Computed values

## rhombohedral beryllium cadmium zinc sulfide (Be$_{3}$CdZn$_{3}$S$_{7}$) in R3m, neutral S vacancy ($\mathrm{V_{S}}$) (site 6 of 7), 42-atom cell, from the pure elements
LDA results
remark: doubtful: it includes the strain energy of another functional's geometry
formation energy: 1.71 eV

## trigonal GeSi$_{2}$Ti$_{3}$Zr$_{3}$ in P31m, neutral Ti vacancy ($\mathrm{V_{Ti}}$), 27-atom cell, from the pure elements
PET-MAD-S 1.6 (machine-learned potential) results
formation energy: 2.19 eV

## Pb3SnSe3Te in P4mm, neutral Pb-on-Te antisite, 32-atom cell, from the pure elements
HSE06 results
remark: doubtful: it includes the strain energy of another functional's geometry
formation energy: 1.65 eV

## monoclinic ordered Ba$_{0.75}$Ca$_{0.25}$Te in P2/c, neutral Ar in an interstitial position ($\mathrm{Ar_{i}}$), 32-atom cell, from the pure elements
LDA results
remark: doubtful: it includes the strain energy of another functional's geometry
formation energy: 1.36 eV

## AuCu6Sn5 in Pm, neutral Sn-on-Cu antisite (next to 1 Au, 2 Cu and 5 Sn), 24-atom cell, from the pure elements
HSE06 results
remark: doubtful: it includes the strain energy of another functional's geometry
formation energy: 0.61 eV

## Zr2Al2Si2C5 in R-3m, neutral Al-on-Zr antisite, 33-atom cell, from the pure elements
HSE06 results
remark: doubtful: it includes the strain energy of another functional's geometry
formation energy: 2.65 eV

## ZrPdAg in P63/mmc, neutral Zr-on-Pd antisite, 36-atom cell, from the pure elements
HSE06 results
remark: doubtful: it includes the strain energy of another functional's geometry
formation energy: 3.00 eV

## rhombohedral calcium titanium oxide (CaTi$_{4}$O$_{8}$) in R$\bar{3}$m, neutral Ti vacancy ($\mathrm{V_{Ti}}$) (site 1 of 2), 26-atom cell, from the pure elements
HSE06 results
remark: doubtful: it includes the strain energy of another functional's geometry
formation energy: 7.36 eV

## trigonal C$_{6}$NbSi$_{3}$Ta$_{2}$ in P3m1, neutral Si-on-C antisite defect ($\mathrm{Si_{C}}$) (site 1 of 6), 36-atom cell, from the pure elements
HSE06 results
remark: doubtful: it includes the strain energy of another functional's geometry
formation energy: 2.30 eV

## orthorhombic gallium aluminum nitride (Ga$_{5}$AlN$_{6}$) in Pmm2, neutral Ga vacancy ($\mathrm{V_{Ga}}$) (site 2 of 3), 48-atom cell, from the pure elements
r2SCAN results
formation energy: 7.42 eV

## trigonal Ag$_{3}$C$_{6}$K$_{2}$N$_{6}$Na in P$\bar{3}$1m, neutral N vacancy ($\mathrm{V_{N}}$), 36-atom cell, from the pure elements
PBEsol+D3(BJ) results
remark: doubtful: it includes the strain energy of another functional's geometry
formation energy: 5.96 eV

## tetragonal intermetallic Y$_{5}$Pd$_{4}$Ga in P4/mmm, neutral B in an interstitial position ($\mathrm{B_{i}}$), 40-atom cell, from the pure elements
PET-OMat-S (machine-learned potential) results
formation energy: 0.97 eV

## triclinic tantalum tungsten molybdenum selenide (Ta$_{2}$WMoSe$_{8}$) in P1, neutral Ta vacancy ($\mathrm{V_{Ta}}$) (site 1 of 2), 24-atom cell, from the pure elements
r2SCAN+rVV10 results
formation energy: 4.89 eV

## C14 Laves phase Na2Ba in P63/mmc, neutral Na vacancy (site 1 of 2), 36-atom cell, Ba-rich
r2SCAN+SOC results
remark: doubtful: it includes the strain energy of another functional's geometry
formation energy: 0.61 eV

## monoclinic ordered Sc$_{0.875}$Al$_{0.125}$N in P2/m, neutral N vacancy ($\mathrm{V_{N}}$) (site 1 of 4), 32-atom cell, from the pure elements
SevenNet-0 (machine-learned potential) results
formation energy: 3.43 eV

## cubic scandium manganese sulfide (Sc$_{2}$MnS$_{4}$) in Fd$\bar{3}$m, neutral Sc vacancy ($\mathrm{V_{Sc}}$), 28-atom cell, from the pure elements
r2SCAN+rVV10 results
remark: not the ground state; doubtful: it includes the strain energy of another functional's geometry
formation energy: 8.67 eV